First-principles data

When monoclinic ZrO2 (P21/c) (-0.5% biaxial strain in the (010) plane) is calculated with DFT (PBE), the effective mass of electrons is 1.47 m₀.
We ran hybrid DFT (HSE06) on a sheet of Sb2PCl2I and found that its computed Eg^dir is 1.652 eV.